First-principles data

Within HSE06 with spin-orbit coupling where it matters, at 300 K, elpasolite Cs2KBiF6 is found to have a density-of-states mass of the holes in HSE06 of 6.93 mₑ.
Within HSE06 with spin-orbit coupling where it matters, at 300 K, RaTe (radium telluride) (Fm-3m, #225) is found to have a density-of-states mass of the holes in HSE06 of 1.06 mₑ.
Within HSE06 with spin-orbit coupling where it matters, at 300 K, MgAlAsSe (R3m, #160) is found to have a density-of-states mass of the holes in HSE06 of 0.75 mₑ.
Within HSE06 with spin-orbit coupling where it matters, at 300 K, CdRe2O8 (cadmium rhenium oxide) (P-3m1, #164) is found to have a density-of-states mass of the holes in HSE06 of 13.61 mₑ.
Within HSE06 with spin-orbit coupling where it matters, at 300 K, ZnInGaGeAs4 (I-4) (carriers: holes) is found to have a density-of-states mass of the holes in HSE06 of 0.48 mₑ.
Within HSE06 with spin-orbit coupling where it matters, at 300 K, InS (indium sulfide) (R3m, #160) is found to have a density-of-states mass of the holes in HSE06 of 1.17 mₑ.
Within HSE06 with spin-orbit coupling where it matters, at 300 K, Sr6PbFe4O10Cl6 (P-4m2, #115) (carriers: holes) (remark: without spin-orbit coupling) is found to have a density-of-states mass of the holes in HSE06 of 0.88 mₑ.
Be2(NH3)B2N2F4 (R3, #146) was studied in HSE06 with spin-orbit coupling where it matters, at 300 K, where its density-of-states mass of the holes in HSE06 equals 2.58 mₑ.
MgIn2GeN4 (I-4) was studied in HSE06 with spin-orbit coupling where it matters, at 300 K, where its density-of-states mass of the holes in HSE06 equals 2.89 mₑ.
Within HSE06 with spin-orbit coupling where it matters, at 300 K, BeGaNS (R3m) (carriers: holes) is found to have a density-of-states mass of the holes in HSE06 of 1.15 mₑ.
Within HSE06 with spin-orbit coupling where it matters, at 300 K, LiRhO2 (lithium rhodium oxide) (Fd-3m, #227) is found to have a density-of-states mass of the holes in HSE06 of 12.56 mₑ.
ZnAlAsSe (R3m, #160) was studied in HSE06 with spin-orbit coupling where it matters, at 300 K, where its density-of-states mass of the holes in HSE06 equals 0.52 mₑ.
HgIn2O4 (Fd-3m) (carriers: holes) was studied in HSE06 with spin-orbit coupling where it matters, at 300 K, where its density-of-states mass of the holes in HSE06 equals 11.60 mₑ.
MnAlSi (P4/mmm) (carriers: holes) was studied in HSE06 with spin-orbit coupling where it matters, at 300 K, where its density-of-states mass of the holes in HSE06 equals 3.16 mₑ.
Within HSE06 with spin-orbit coupling where it matters, at 300 K, ZnRe2O8 (zinc rhenium oxide) (P-3m1, #164) is found to have a density-of-states mass of the holes in HSE06 of 9.97 mₑ.
Within DFT-HSE06, TiSn3O6 (titanium tin oxide) (R3, #146) is found to have a density-of-states mass of the holes in HSE06 of 0.50 mₑ, a complexity factor of the holes in HSE06 of 1.0, a hole mass in HSE06, in the lightest direction of 0.45 mₑ, a hole mass in HSE06, in the heaviest direction of 0.55 mₑ, a least vertical distance from the holes' band to the next, near its edge, in HSE06 of 2.44 eV and an assured complexity factor of the holes in HSE06 of 1.0.
Within HSE06 with spin-orbit coupling where it matters, at 300 K, Hg3V2O6 (mercury vanadium oxide) (P-1, #2) (carriers: holes) is found to have a density-of-states mass of the holes in HSE06 of 3.06 mₑ.
ZnAl2SnN4 (zinc aluminum tin nitride) (Pc, #7) was studied in HSE06 with spin-orbit coupling where it matters, at 300 K, where its density-of-states mass of the holes in HSE06 equals 3.20 mₑ.
Within DFT-HSE06, TlPbF3 (R3m) is found to have a density-of-states mass of the holes in HSE06 of 1.99 mₑ, a density-of-states mass of the electrons in HSE06 of 2.13 mₑ, a complexity factor of the holes in HSE06 of 1.1, a hole mass in HSE06, in the lightest direction of 1.83 mₑ, a hole mass in HSE06, in the heaviest direction of 1.88 mₑ and a least vertical distance from the holes' band to the next, near its edge, in HSE06 of 1.40 eV.
β-SiC was studied in HSE06 with spin-orbit coupling where it matters, at 300 K, where its density-of-states mass of the holes in HSE06 equals 2.84 mₑ.
BeGa2S4 (beryllium gallium sulfide) (I-4, #82) (carriers: holes) was studied in HSE06 with spin-orbit coupling where it matters, at 300 K, where its density-of-states mass of the holes in HSE06 equals 1.29 mₑ.
Within HSE06 with spin-orbit coupling where it matters, at 300 K, GeSi2As3 (Cmc2_1, #36) (carriers: holes) is found to have a density-of-states mass of the holes in HSE06 of 0.36 mₑ.
Ag2MgGeO4 (I-4, #82) was studied in HSE06 with spin-orbit coupling where it matters, at 300 K, where its density-of-states mass of the holes in HSE06 equals 8.55 mₑ.